Calculated properties

| formula | space group | system | theory | result | experiment |
|---|---|---|---|---|---|
| MnPd | P21/c | - | r²SCAN | calculated density 8.97 g/cm^3; energy above the convex hull of competing phases 112 meV atom⁻¹; cohesive energy (E_coh) 4.10 eV atom⁻¹; DOS at the Fermi level 0.38 per eV per atom | - |
| ZrMnFe | Imma | - | r²SCAN | calculated density 7.29 g/cm^3; energy above the convex hull of competing phases 53 meV atom⁻¹; cohesive energy (E_coh) 4.66 eV atom⁻¹; DOS at the Fermi level 0.76 per eV per atom | - |
| ordered Hg0.8Cd0.2Te | P3m1 | - | r2SCAN+rVV10 | calculated density 7.42 g/cm^3; energy above the convex hull of competing phases 8 meV atom⁻¹; cohesive energy (E_coh) 1.91 eV atom⁻¹; DOS at the Fermi level 0.00 per eV per atom | - |
| CaSn(CO3)2 | P2_1/c | - | r²SCAN | calculated density 3.31 g/cm^3; energy above the convex hull of competing phases 92 meV atom⁻¹; cohesive energy (E_coh) 5.65 eV atom⁻¹ | - |
| Zn3InAlN4 | Pbca | - | r²SCAN | calculated density 5.99 g/cm^3; energy above the convex hull of competing phases 44 meV atom⁻¹; cohesive energy (E_coh) 3.64 eV atom⁻¹ | - |
| V4WO9 | P-1 | - | r2SCAN+U | calculated density 5.03 g/cm^3; energy above the convex hull of competing phases 91 meV atom⁻¹ | - |
| YMg2O2(PO4) | P-1 | - | r2SCAN+rVV10 | calculated density 3.70 g/cm^3; energy above the convex hull of competing phases 75 meV atom⁻¹; cohesive energy (E_coh) 6.01 eV atom⁻¹ | - |
| MgZrWN4 | P4_122 | non-spin-polarized | r²SCAN | calculated density 6.96 g/cm^3; cohesive energy (E_coh) 6.03 eV atom⁻¹ | - |
| AlC3N5 | Pnma | - | r2SCAN+rVV10 | calculated density 2.58 g/cm^3; energy above the convex hull of competing phases 81 meV atom⁻¹; cohesive energy (E_coh) 5.96 eV atom⁻¹ | - |
| AgGaNb2S5 | P2_1/m | - | r2SCAN+rVV10 | calculated density 4.89 g/cm^3; energy above the convex hull of competing phases 281 meV atom⁻¹; cohesive energy (E_coh) 4.66 eV atom⁻¹; DOS at the Fermi level 0.32 per eV per atom | - |
| NiSi9 | P-3 | - | r²SCAN | calculated density 2.78 g/cm^3; energy above the convex hull of competing phases 127 meV atom⁻¹; cohesive energy (E_coh) 4.64 eV atom⁻¹; DOS at the Fermi level 0.14 per eV per atom | - |
| Nb6Mn6ZnGaSi4 | Pmm2 | - | r²SCAN | calculated density 6.99 g/cm^3; energy above the convex hull of competing phases 43 meV atom⁻¹; cohesive energy (E_coh) 4.95 eV atom⁻¹; DOS at the Fermi level 0.35 per eV per atom | - |
| Y4MgFe | F-43m | - | r²SCAN | calculated density 4.36 g/cm^3; energy above the convex hull of competing phases 84 meV atom⁻¹; cohesive energy (E_coh) 3.77 eV atom⁻¹; DOS at the Fermi level 1.07 per eV per atom | - |
| MgGe2Bi2 | I4/mmm | - | r2SCAN+rVV10 | calculated density 7.46 g/cm^3; energy above the convex hull of competing phases 310 meV atom⁻¹; cohesive energy (E_coh) 2.80 eV atom⁻¹; DOS at the Fermi level 0.42 per eV per atom | - |
| BeAlB | F-43m | - | r²SCAN | calculated density 2.57 g/cm^3; energy above the convex hull of competing phases -35 meV atom⁻¹; cohesive energy (E_coh) 4.62 eV atom⁻¹; DOS at the Fermi level 0.01 per eV per atom | - |
| tungsten(IV) oxide (WO2) | P4_2/mnm | - | r2SCAN+U | calculated density 10.23 g/cm^3; DOS at the Fermi level 0.052 per eV per atom | WO2 (MoO2 type, monoclinic, P21/c): density 10.82 g/cm³ (X-ray) |